Computed values

With DFT (PBEsol), we obtain for CoCrO3 (cobalt chromium oxide) (R-3, #148) a bulk modulus of 259 GPa.